DFT results

| Formula | Symmetry | Theory | Reflectivity at 450 nm [%] | Reflectivity at 550 nm [%] | Reflectivity at 633 nm [%] | Reflectivity at 650 nm [%] |
|---|---|---|---|---|---|---|
| ScNi2Sn3 | I4/mmm | DFT (r2SCAN) | 52 | 53 | 56 | 57 |
| La2Mg4RuCu | Amm2 | DFT (r2SCAN) | 55 | 57 | 59 | 59 |
| Co2MoGa | Fm-3m | DFT (r2SCAN) | 64 | 65 | 61 | 59 |
| WMoCr2 | Fm-3m | DFT (r2SCAN) | 59 | 61 | 59 | 59 |
| Yb3AuIn3Ge2 | P-62m | DFT (r2SCAN) | 56 | 58 | 57 | 57 |
| Hf2Al | I4/mcm | DFT (r2SCAN) | 50 | 49 | 44 | 45 |
| MgZrPt2Zn2 | P-3m1 | DFT (r2SCAN) | 52 | 54 | 60 | 61 |
| Sr6As3O2 | I4/mmm | r2SCAN+rVV10 | 21 | 16 | 14 | 14 |